First-principles data

formula  case  method  DOS near EF (about ±0.4 eV) [states/eV per atom]
CuO₄Sn₃  P-for-O substitution (P_O) (next to 4 Sn) in a sheet, 1 in 16  vdW-DF2  0.353